Computed values

Task: estimate the HISS result for an interstitial O2 molecule in a-InGaZnO of composition In:Ga:Zn = 3:1:1 (void-adjacent site where it sits as triplet O2 in charge state 0, neither O bonded to a metal) (remark: a learned potential made the glass; not checked against measurements, and a related check on crystals missed; one site in one model; includes a lasting rearrangement of the glass).
Answer: effective correlation energy U_eff -0.05 eV

Task: estimate the r2SCAN meta-GGA result for an interstitial O2 molecule in a-InGaZnO of composition In:Ga:Zn = 10:1:1 (located by a void, where at net charge 0 it sits as triplet molecular O2, one end forming a 2.49 Å Zn–O bond and the other O free of metal bonds) (remark: a learned potential made the glass; not checked against measurements, and a related check on crystals missed; one site in one model; includes a lasting rearrangement of the glass).
Answer: effective correlation energy U_eff -0.47 eV

Q: What does HSE06 hybrid DFT give for low-density amorphous InGaZnO4 (5.24 g/cm³) with one O atom replaced by N (O site, first shell in the undefected cell: 2 Zn at 2.02, 2.04 Å + 2 In at 2.22, 2.23 Å) (remark: a learned potential made the glass; not checked against measurements, and a related check on crystals missed; a single hole may be bound too weakly; one site in one model; includes a lasting rearrangement of the glass)?
A: The effective correlation energy U_eff is -0.38 eV.

Q: What does HSE06 (relaxed in HSE06) give for substitutional N at the O site in a-InGaZnO with In:Ga:Zn = 3:1:2 (at an O site originally bonded to Zn at 1.94 Å, Ga at 1.95 Å, Zn at 2.06 Å, In at 2.24 Å) (remark: a learned potential made the glass; not checked against measurements, and a related check on crystals missed; one site in one model; may include the glass's own relaxation)?
A: The effective correlation energy U_eff is -1.01 eV.

Q: What does HISS give for a near-interface Si dangling bond with three C back-bonds at SiO2/4H-SiC(11-20) (d = 0.8 Å into 4H-SiC from interface 2) (remark: one site in one model; the same calculation in HSE06 failed its lab check)?
A: The disproportionation energy U_eff for 2 D^q → D^(q+1) + D^(q−1), q = 0 is 1.45 eV.

Q: What does HSE06 hybrid DFT give for N_O in a-Ga2O3 (O site, originally CN = 3 with r(O–Ga) = 1.83, 1.91, 1.92 Å) (remark: a learned potential made the glass; not checked against measurements, and a related check on crystals missed; a single hole may be bound too weakly; one site in one model)?
A: The effective correlation energy U_eff is 0.69 eV.

Q: What does r2SCAN meta-GGA give for interstitial H near the interface of SiO2 on the polar faces of GaN (4.8 Å into the GaN from interface 2, the N face, (000-1), of GaN against SiO2, bonded to 1 N at charge +1, bonded to 3 Ga at charge -1) (remark: one site in one model; the same calculation in HSE06 missed its lab check)?
A: The disproportionation energy U_eff for 2 D^q → D^(q+1) + D^(q−1), q = 0 is -1.78 eV.

Q: What does HISS give for nitrogen vacancy (V_N) in the vicinity of the Al2O3/GaN(0001) interface (depth 3.5 Å in GaN, interface 2 = N-polar (000-1) GaN meeting Al2O3, 4 Ga nearest neighbours) (remark: one site in one model; the same calculation in HSE06 missed its lab check)?
A: The disproportionation energy U_eff for 2 D^q → D^(q+1) + D^(q−1), q = +1 is 2.59 eV and the disproportionation energy U_eff for 2 D^q → D^(q+1) + D^(q−1), q = 0 is -0.06 eV.

Task: estimate the r2SCAN meta-GGA result for H_i near the interface of Si0.75Ge0.25 pseudomorphically grown on Si(001) (8.3 Å into the Si0.75Ge0.25 from interface 1, 2 Si neighbours at charge +1, 1 Si at charge -1) (remark: one site in one model; the same calculation in HSE06 missed its lab check).
Answer: disproportionation energy U_eff for 2 D^q → D^(q+1) + D^(q−1), q = 0 -0.32 eV

Q: What does HSE06 hybrid DFT give for a Si vacancy close to the Si(001)/SiO2 interface in model no. 3 (depth 8.8 Å in Si (interface 2), site coordinated by 4 Si) (remark: one site in one model; the defect moves or rebonds away from this site; this method missed its lab check)?
A: The disproportionation energy U_eff for 2 D^q → D^(q+1) + D^(q−1), q = 0 is 0.73 eV.

Q: What does HISS give for V_O near the a-Al2O3/a-SiO2 interface (z = 4.7 Å into a-SiO2 (z = 0 at interface 1), bonding neighbors: 2 Si) (remark: one site in one model; a lower state of another sort isn't counted; the same calculation in HSE06 missed its lab check)?
A: The disproportionation energy U_eff for 2 D^q → D^(q+1) + D^(q−1), q = +1 is -2.89 eV.

Q: What does HISS give for O_i in a-In-Ga-O (In:Ga = 1:1) (at a site where it rests at charge 0 as a peroxide ion, with O bonded to Ga at 1.93 Å, and O bonded to Ga at 1.87 Å, Ga at 1.91 Å) (remark: a learned potential made the glass; not checked against measurements, and a related check on crystals missed; a single hole may be bound too weakly; one site in one model)?
A: The effective correlation energy U_eff is -0.55 eV.

Task: estimate the HSE06 hybrid DFT result for O_i in a-In-Zn-O (In:Zn = 1:1) (at a site where it rests at charge 0 as a peroxide ion, with O bonded to Zn at 1.99 Å, Zn at 2.16 Å, In at 2.21 Å, and O bonded to Zn at 2.12 Å, Zn at 2.19 Å, In at 2.30 Å) (remark: a learned potential made the glass; not checked against measurements, and a related check on crystals missed; a single hole may be bound too weakly; one site in one model).
Answer: effective correlation energy U_eff -0.62 eV

Task: estimate the HISS result for oxygen interstitial close to the amorphous HfO2/amorphous InGaZnO4 interface (0.5 Å into the amorphous HfO2 from interface 1, bonded to 1 O + 1 Zn at charge +2, bonded to 1 Hf + 1 In + 1 Zn at charge -2) (remark: one site in one model; a broken-symmetry spin state; its depth differs with its charge; the same calculation in HSE06 missed its lab check).
Answer: disproportionation energy U_eff for 2 D^q → D^(q+1) + D^(q−1), q = +1 0.78 eV

Task: estimate the DD-PBE0 result for a substitutional nitrogen impurity (N_O) in an amorphous oxide of In and Ga in the atomic ratio 3:1 (O site, d(O–In) = 2.13, 2.21, 2.31, 2.64 Å in the pristine structure) (remark: a learned potential made the glass; not checked against measurements, and a related check on crystals missed; a single hole may be bound too weakly; one site in one model).
Answer: effective correlation energy U_eff 0.59 eV

Task: estimate the HSE06 (relaxed in HSE06) result for an interstitial O2 molecule in a-InGaZnO of composition In:Ga:Zn = 3:2:1 (site by a void, relaxed structure for q = 0: triplet O2, r(O–In) = 2.39 Å at one end, no O–metal bond at the other) (remark: a learned potential made the glass; not checked against measurements, and a related check on crystals missed; one site in one model).
Answer: effective correlation energy U_eff 0.27 eV

Q: What does HISS give for interstitial O in amorphous In-Zn oxide (In:Zn = 1:5) (at a site where it rests at charge 0 as a peroxide ion, with O bonded to Zn at 1.99 Å, Zn at 2.01 Å, Zn at 2.30 Å, and O bonded to Zn at 1.96 Å, Zn at 2.05 Å) (remark: a learned potential made the glass; not checked against measurements, and a related check on crystals missed; a single hole may be bound too weakly; one site in one model)?
A: The effective correlation energy U_eff is -1.26 eV.

Q: What does TASK give for H interstitial close to the Si(001)/Si3N4 interface (d = 0.5 Å into Si from interface 1, N-bonded (1) for q = +1, Si-bonded (2) for q = -1) (remark: one site in one model; the H stays a proton, with its electrons on the stack's own atoms; the same calculation in HSE06 missed its lab check)?
A: The disproportionation energy U_eff for 2 D^q → D^(q+1) + D^(q−1), q = 0 is -1.03 eV.

Q: What does r2SCAN meta-GGA give for V_O near the Al2O3/Ge(001) interface (1.4 Å into the amorphous Al2O3 film, measured from interface 1 (top (001) surface of Ge in contact with Al2O3), mixed-coordination site (1 Al, 1 Ge)) (remark: one site in one model; includes a wider rearrangement of the stack; the carrier is trapped on other atoms nearby; not converged with the cell's size; a lower structure may be missing; the same calculation in HSE06 missed its lab check)?
A: The disproportionation energy U_eff for 2 D^q → D^(q+1) + D^(q−1), q = +1 is -0.67 eV.

Task: estimate the HSE06 hybrid DFT result for a threefold-coordinated Si atom bonded to two Si and one O near the interface in HfO2 on Si(001) with a nitrided SiO2 interlayer (interface 4 (lower Si(001) face in contact with SiO2), 0.4 Å into the Si) (remark: one site in one model; this method failed its lab check).
Answer: disproportionation energy U_eff for 2 D^q → D^(q+1) + D^(q−1), q = 0 0.85 eV

Q: What does HISS give for N_O in a-In2O3 (O site, d(O–In) = 2.12, 2.15, 2.17, 2.47 Å in the pristine structure) (remark: a learned potential made the glass; not checked against measurements, and a related check on crystals missed; a single hole may be bound too weakly; one site in one model; includes a lasting rearrangement of the glass)?
A: The effective correlation energy U_eff is -0.30 eV.

Task: estimate the HSE06 (relaxed in HSE06) result for (O2)_i in a-InZnO (In:Zn = 1:2) (void-adjacent site average) (remark: a learned potential made the glass; not checked against measurements, and a related check on crystals missed).
Answer: effective correlation energy U_eff 0.40 eV

Q: What does HSE06 (relaxed in HSE06) give for interstitial O in amorphous Ga-Zn oxide (Ga:Zn = 1:1) (at a site where it rests at charge 0 as a peroxide ion, with O bonded to Zn at 1.99 Å, Ga at 2.01 Å, and O bonded to Ga at 1.89 Å) (remark: a learned potential made the glass; not checked against measurements, and a related check on crystals missed; one site in one model; includes a lasting rearrangement of the glass)?
A: The effective correlation energy U_eff is -0.51 eV.

Q: What does HSE06 (relaxed in HSE06) give for O interstitial in amorphous In-Ga-Zn-O (In:Ga:Zn = 1:2:1) (site forming a peroxide in charge state 0, one O bonded to Ga (1.87 Å) and Zn (2.22 Å), the other to Zn (1.96 Å) and In (2.15 Å)) (remark: a learned potential made the glass; not checked against measurements, and a related check on crystals missed; one site in one model)?
A: The effective correlation energy U_eff is -1.17 eV.